Formula, Case, Functional, Remark, Result
gas-phase oxidative addition Ir(MeC(NMe)2)(CO)2 + Si2H6 → Ir(MeC(NMe)2)(SiH3)2(CO)2, "Me-amd: N,N'-dimethylacetamidinate", transition-state theory with Eckart tunneling on r2SCAN-D4//ωB97X-D3(BJ), the same calculation in ωB97M-V missed its lab check on rates; may be far slower at low pressure, "log10 of the rate constant in cm³ molecule⁻¹ s⁻¹ (100 °C, high-pressure limit) -20.7; log10 of the rate constant in cm³ molecule⁻¹ s⁻¹ (200 °C, high-pressure limit) -19.5; log10 of the rate constant in cm³ molecule⁻¹ s⁻¹ (300 °C, high-pressure limit) -18.7; log10 of the rate constant in cm³ molecule⁻¹ s⁻¹ (400 °C, high-pressure limit) -18.1"
ferroelectric orthorhombic HfO2, "C incorporated on the O sublattice neighboring C incorporated on the O sublattice, charge +2, at a 4-fold site of O, C1 symmetry, local vibrational mode: the only one, mainly a stretch of C-C", r²SCAN, -, share of the mode's kinetic energy (on one of the defect's two C) 0.50; share of the mode's kinetic energy (on the other of the defect's two C) 0.50
individual Ta atom on the (211) surface of Mo, -, r2SCAN+rVV10, this method missed its lab check on barriers; the slab's magnetism may be an artefact, hopping diffusion barrier in the easiest direction 0.525 eV; hopping diffusion barrier in the second easiest direction 2.810 eV
4H-SiC(0001) surface with each topmost Si atom terminated by one H, "band of the rock of CH3 bonded to N (mixed with the antisymmetric N-C stretch of CH3 bonded to N; the 3rd highest in wavenumber of 3 such; 6 modes per cell) at the reacting site after the step Si-H* + Hf(NMe2)4 → Si-Hf(NMe2)3* + HNMe2, A_cell = 1.0 nm²", rev-vdW-DF2, the product may have lower forms, harmonic wavenumber (intensity-weighted mean) 1041 cm-1
a-Ga-Zn-O (cation ratio Ga:Zn = 2:1), "O atom (bonded to 2 Ga and 1 Zn; 2.99 Å from the defect) at interstitial H (charge -1; as H on metal; nearest metals Ga at 1.5 Å, Zn at 2.4 Å, Ga at 2.5 Å, Ga at 2.9 Å and Ga at 3.3 Å)", HSE06 on r2SCAN geometries, such values missed their lab check; a learned potential made the glass; usually not the lowest form at this charge, quadrupole coupling C_Q of ¹⁷O 5.38 MHz
(001)-oriented polar orthorhombic ZrO2 (space group Pca2_1) between short-circuited (110)-oriented tungsten electrodes, "8 cation planes thick, bcc W strained to fit the film, abrupt single-domain model, polarization counted from cubic fluorite, with 1/2 N added for each outermost cation at its top interface, polarized away from the top interface", PBEsol on r2SCAN+rVV10 geometries, not checked against measurements, out-of-plane electric field in the film (negative if it opposes the polarization) 2.2 MV/cm
a-In-Ga-O (cation ratio In:Ga = 2:1), "O atom (neighbours Ga at 1.89 Å (which has 4 O), Ga at 1.93 Å (4 O), In at 2.17 Å (5 O), In at 2.56 Å (5 O); 1.69 Å from the defect) at an O vacancy (charge +2; the missing O was bonded to 3 In and 1 Ga; nearest metals In at 2.1 Å, Ga at 2.1 Å, In at 2.4 Å, In at 2.7 Å and Ga at 3.1 Å), broadening = 1 eV, energy calibrated to expt. ZnO peak", LAK with a full core hole on r2SCAN geometries, such values missed their lab check; a learned potential made the glass, onset of the O K-edge absorption (where the cross-section reaches 0.25 Mb) 532.51 eV; centroid of the O K-edge absorption (over 528 to 548 eV) 538.54 eV; peak energy of the O K-edge absorption (1st of 3 peaks) 534.5 eV; peak energy of the O K-edge absorption (2nd of 3 peaks) 536.7 eV; peak energy of the O K-edge absorption (3rd of 3 peaks) 546.1 eV
Mo3Si(110) slab with one Pd atom substituted at the Mo site 1.5 Å below its Si-terminated surface, Pd moves off-site on relaxation, RPBE on rescaled rev-vdW-DF2 geometries, the same calculation in rev-vdW-DF2 missed its lab check on pure metals, "substitution energy (Pd taken from solid Pd, Mo returned to solid Mo) 0.59 eV; segregation energy (from the like site 4.1 Å deep, negative if this site is favored) -0.68 eV"